First-principles data

Within PBEsol, Zr₂Se (zirconium selenide) in P4/nmm, No. 129 is found to have a c-axis resistivity–mean free path product of 24.70 10⁻¹⁶ Ω m².
HfNi₂Cu intermetallic in P4/mmm, No. 123 was studied in LDA, where its calculated electronic band gap equals 0.00 eV.